{"compound": "In2YLaO6", "space_group": "Pmn2_1, orthorhombic", "method": "LDA", "remark": "doubtful: it includes the strain energy of another functional's geometry", "formation energy referenced to the Pnma phases of LaInO3 and YInO3 [meV per atom]": 3.751}